Crystal  Symmetry  Case  Functional  Result
WPt$_4$Ag$_3$  I4/mmm  -  PBEsol  volume 15.6 Å³ per atom
niobium disulfide (NbS$_2$)  R$\bar{3}$m  biaxially strained by +2.4% in the (0001) plane  rev-vdW-DF2  density of states within about 0.2 eV of the Fermi level 0.711 states/eV per atom; mean Fermi velocity 3.923 10⁵ m/s